SevenNet-l3i5 (machine-learned potential) predicts that a manganese-on-hafnium substitution (Mn_Hf) in hafnium tantalum niobium carbide (Hf2Ta3Nb3C8) [C2/m] (1-in-4 replacement) has a substitution energy of 3.7 eV. rVV10 gives tin bismuth selenide (SnBiSe) [P3m1] a formation energy of -0.3 eV/atom. DFT-r2SCAN predicts that cobalt nickel boride (Co3NiB4) [Pm] has a density of states within about 0.4 eV of the Fermi level of 0.374 states/eV per atom, a shear modulus (Hill average) of 149.4 GPa, a Young's modulus (Hill average) of 386.6 GPa, an energy of mixing from CoB and NiB in the Pnma structure of -1.683 meV/atom, a Poisson's ratio (Hill average) of 0.294 and a longitudinal speed of sound in a polycrystal of 8.225 km/s. rVV10 gives a neutral tellurium antisite on the cobalt site (Te_Co) in CoTeBr [Pmmn] (24 atoms per supercell) a density of states within about 0.4 eV of the Fermi level of 0.554 states/eV per atom, a net spin moment of the cell of 0.000 μB and a largest spin moment on one atom of 0.000 μB. PET-OMat-S (machine-learned potential) gives a zirconium-on-scandium substitution (Zr_Sc) in scandium niobium silicide (Sc2NbSi2) [P4/mbm] (1-in-12 replacement) a substitution energy of -0.5 eV. DFT-HSE06 predicts that Au3Ag2In3 [P63/mcm] has a calculated band gap of 0.0 eV. DFT-PBEsol predicts that Ni substituting for Pb in alpha-PbO2 [Pbcn] (1 in 8) has a calculated gap between filled and empty levels of 0.000 eV. DFT-r2SCAN predicts that a neutral H interstitial in Ba6GaSb2 [P31m] (27-atom cell) has a largest shift of a host atom of 0.353 Å. vdW-DF-cx predicts that a neutral vacant silver site (Va_Ag) (site 1 of 2) in intermetallic MgAg6Bi [P-6m2] (24 atoms per supercell) has a density of states within about 0.4 eV of the Fermi level of 0.343 states/eV per atom. DFT-r2SCAN predicts that the (010) surface plane of ScTaO4 (scandium tantalate) [Pmn21] (thickness t = 12.6 Å) has an ionization potential of 7.3 eV. DFT-r2SCAN predicts that Ir substituting for Si (site 1 of 2) in SiO2 [Ibam] (1 in 12) has a net spin moment of the cell of 1 μB and a largest spin moment on one atom of 0.473 μB. DFT-HSE06 gives lanthanum platinum aluminum germanide (La2Pt4AlGe3) [P-4m2] a density of states within about 0.4 eV of the Fermi level of 0.434 states/eV per atom. DFT-HSE06 predicts that a neutral Zr interstitial in Zr5AlSn2 [C2/c] (32-atom cell) has a density of states within about 0.4 eV of the Fermi level of 0.591 states/eV per atom. HSE03 gives the (100) surface plane of lithium barium aluminum sulfide (LiBa2AlS4) [P21/m] (thickness t = 13.7 Å) a calculated band gap of 2.7 eV. r2SCAN+D4 gives the (311) surface of Cu2O [Pn-3m] (3.8 Å film) an ionization potential of 5.0 eV. In the lab, Cu2O (Pn-3m) shows an ionisation energy of 5.15 eV (photoemission threshold). DFT-PBEsol predicts that KNiCl3 [C2/m] has a highest zone-centre vibration of the computed cell of 341.4 cm⁻¹ and a largest spin moment on one atom of 1.397 μB. DFT-PBEsol gives Fe4Si3Ge5 [C2] a bulk modulus of 138 GPa. DFT-r2SCAN gives intermetallic Rh12Ti3Al [Fmm2] a mean distance from Ti to its 12 nearest neighbours of 2.708 Å. r2SCAN+SOC predicts that an arsenic-on-silicon substitution (As_Si) (4-fold site) in lanthanum titanium rhodium silicide (La2TiRh4Si3) [C222] (1-in-9 replacement) (remark: doubtful: it includes the strain energy of another functional's geometry) has a substitution energy of -0.2 eV. GAM gives a neutral vacant germanium site (Va_Ge) in ruthenium nickel germanide (RuNiGe4) [Fmmm] (24 atoms per supercell) a density of states within about 0.4 eV of the Fermi level of 0.449 states/eV per atom. DFT-PBEsol gives an indium-on-gallium substitution (In_Ga) in intermetallic RuGa [P4/mmm] (doped with 12.5% indium and biaxially strained by -1.5% in the (001) plane) a lattice constant a of 2.946 Å, a lattice constant c of 3.103 Å, a mean distance from the doped site to its 8 nearest neighbours of 2.670 Å and a change in volume per atom of 2.167 %. HSE06+D3(BJ) gives P substituting for Se (site 1 of 3) in TiSn4S7Se3 [P3m1] (16.7% P) (remark: doubtful) a net spin moment of the cell of 0.125 μB and a largest spin moment on one atom of 0.045 μB. DFT-r2SCAN predicts that intermetallic TiTa2Mo5 [I4/mmm] has a lattice constant a of 6.372 Å, a lattice constant c of 6.377 Å, a density of 11.41 g/cm³, a mean distance to the nearest neighbour of 2.760 Å and a mean distance from Ta to its 8 nearest neighbours of 2.760 Å. r2SCAN+SOC gives the (110) surface of LuPb2 [I4/mmm] (10.9 Å film) a surface energy of 0.6 J/m2. DFT-PBEsol gives a scandium-on-niobium substitution (Sc_Nb) in niobium telluride (Nb3Te4) [P63/m] (with 16.7% scandium) a density of states within about 0.4 eV of the Fermi level of 0.459 states/eV per atom. HSE12+SOC predicts that an atomically thin sheet of HgPF6Br [P1] (2 monolayers) has an electron effective mass of 0.45 m_e. DFT-PBEsol gives a copper-on-palladium substitution (Cu_Pd) (next to 4 Co, 5 Ni and 3 Pd) in intermetallic Co2Pd3Ni3 [Cm] (1-in-9 replacement) a lattice constant a of 10.95 Å, a lattice constant b of 2.599 Å, a lattice constant c of 8.584 Å, a mean distance from the doped site to its 12 nearest neighbours of 2.549 Å and a change in volume per atom of -1.213 %. DFT-PBEsol gives Ir2Cu2SO5 [Cm] a formation energy of -0.6 eV/atom. DFT-PBEsol gives a nitrogen-on-oxygen substitution (N_O) (next to 4 Nd) in Nd2Ru2O7 (neodymium ruthenate) [I41/amd] (1-in-28 replacement) a substitution energy of 4.0 eV. DFT-r2SCAN gives a sulfur-on-bromine substitution (S_Br) in a sheet of cadmium manganese bromide (CdMn2Br6) (1-in-24 replacement) a net spin moment of the cell of 39 μB and a largest spin moment on one atom of 4.614 μB. TASK predicts that a neutral vacant selenium site (Va_Se) in Hg2ZnSeTe2 [P3m1] (24 atoms per supercell) has a calculated widest gap near the Fermi level of 0.800 eV and a calculated gap between filled and empty levels of 0.800 eV. WC gives the (010) surface plane of titanium molybdenum carbide (Ti5MoC6) [C2/m] (thickness t = 9.1 Å) (remark: doubtful: it includes the strain energy of another functional's geometry) a surface energy of 3.8 J/m2.